BaCaWF7 [P21/c]; r2SCAN+U; modulus of the W atomic spin moment with SO coupling 1.46 Bohr magnetons
Na3Cd2PtO6 [C2/m, #12]; r²SCAN; modulus of the Pt atomic spin moment with SO coupling 0.22 Bohr magnetons; net spin magnetisation including spin-orbit coupling 0.74 μB per formula unit
Eu2Os3B5 [C2, #5]; r²SCAN; modulus of the Eu atomic spin moment with SO coupling 6.57 Bohr magnetons
Sc6FeSb2 [P-62m, #189]; r²SCAN; modulus of the Fe atomic spin moment with SO coupling 2.37 Bohr magnetons; net spin magnetisation including spin-orbit coupling 0.76 μB per formula unit
Heusler Fe2TiSn; r²SCAN; modulus of the Fe atomic spin moment with SO coupling 2.17 Bohr magnetons
Hg3MnBr8 [R-3m, #166]; r2SCAN+U+rVV10; modulus of the Mn atomic spin moment with SO coupling 4.58 Bohr magnetons
NaMnPaSe4 [Imma, #74]; r2SCAN+rVV10; modulus of the Mn atomic spin moment with SO coupling 4.34 Bohr magnetons
In3NpCl6 [P21/c, #14]; r2SCAN+U; modulus of the Np atomic spin moment with SO coupling 3.57 Bohr magnetons; net spin magnetisation including spin-orbit coupling 3.88 μB per formula unit
K3AgU3S8 [R-3m]; r2SCAN+rVV10; modulus of the U atomic spin moment with SO coupling 1.78 Bohr magnetons; net spin magnetisation including spin-orbit coupling 5.67 μB per formula unit
Ba2InOsO6 [Fm-3m]; r²SCAN; modulus of the Os atomic spin moment with SO coupling 1.31 Bohr magnetons
Sr2InUO6 [P21/c, #14]; r2SCAN+U; modulus of the U atomic spin moment with SO coupling 0.83 Bohr magnetons
UCCl [C2/m, #12]; r2SCAN+rVV10; modulus of the U atomic spin moment with SO coupling 1.61 Bohr magnetons